pristine bixbyite-type In2O3(111), Si atom (in C3H9Si; bonded to 3 C, and to O of the surface) of the adsorbed product of the step SiMe3(NMe2) → SiMe3* + NMe2*, coverage 0.56 per nm² | r²SCAN+rVV10 (remark: the product may have lower forms) | shortest bond length Si-C 1.86 Å | longest bond length Si-C 1.88 Å | bond length Si-O (to the surface) 1.68 Å | height above the adsorbate-free surface's top heavy atom 1.8 Å